{"compound": "monoclinic Ni3Ta7O20", "space_group": "C2/m", "method": "r2SCAN meta-GGA", "remark": "the magnetic order is undecided", "maximum on-site magnetic moment [Bohr magnetons]": 1.64, "volume magnetization μ0M [T]": 0.00, "energy of the lowest non-ferromagnetic order relative to the ferromagnetic state [meV per magnetic atom]": -1}